DFT-r2SCAN run on Ge2Pd (Pnnm) finished: bulk modulus = 112 GPa
r²SCAN+U run on Co3NaNiO8 (C2/m) finished: volume = 11.7 Å³ per atom
AMSET without the carriers' screening of phonons (r²SCAN's bands fitted to HSE06's, with spin-orbit coupling) run on Ge4SeSnTe4 (R3m) finished: Seebeck coefficient with 10¹⁹ holes per cm³ at 600 K by AMSET = 331 μV/K, rate at which polar phonons scatter holes in the pure crystal at 600 K = 34.7 per ps
r²SCAN+U with the gap of HSE06, with independent particles run on Li3Hf2V3O10 (P-1), gap: HSE06, wavelength: 193, period: 100, width: 30, height: 150 finished: film's refractive index n at 193 nm = 2.30, film's extinction coefficient k at 193 nm = 0.30